DFT results

[DFT (r2SCAN)] ordered HgSe0.5Te0.5 (11-20) (R3m), 6.9 Å slab: average distance from each atom to its closest neighbor = 2.680 Å, slab thickness between the outermost nuclei = 5.066 Å, minimum interatomic distance = 2.613 Å